| crystal | symmetry | system | functional | lowest optical-branch frequency at the BZ center (negative for an imaginary mode) [1/cm] |
|---|---|---|---|---|
| B3 AlSb | - | biaxially strained by -3.6% in the (001) plane | DFT-PBE | 314.8 |
| InScAsCl | R3m | at 2 GPa | r²SCAN+rVV10 | 43.38 |
| KNa2AsO4 | I-42m | - | SevenNet-l3i5 (machine-learned potential) | 93.11 |
| cubic BaZrO3 | No. 221 | - | DFT-PBE | 93.83 |